Simulation summary

At the PBEsol+DMFT level, RhCo2Ni3Al6 in Amm2 shows a largest lasting moment of a d shell in the paramagnet of 0.208 μB and a largest instantaneous moment of a d shell of 1.335 μB.